Computed values

At the r2SCAN level, HfTi5Sn2O (Cm) shows a mean distance from the Hf site to its first shell of neighbours of 2.231 Å.